According to DFT (r2SCAN), Mg2TiNbIr2Zn2 (P-4m2) has a ρ of 9.509 g/cm^3, a ⟨d_NN⟩ of 2.692 angstrom, a unit-cell edge length a of 4.436 angstrom, a lattice constant c of 6.252 angstrom and a mean Nb-site bond distance (CN = 8) of 2.727 angstrom.
According to rev-vdW-DF2, InSb2Se4 (C2/m) (C2/m order with 47% unlike pairs) has a ρ of 5.973 g/cm^3, a ⟨d_NN⟩ of 2.800 angstrom, a unit-cell edge length a of 25.89 angstrom, a b lattice parameter of 4.108 angstrom, a lattice constant c of 7.064 angstrom and an angle between the a and c axes of the conventional cell of 93.68 degrees.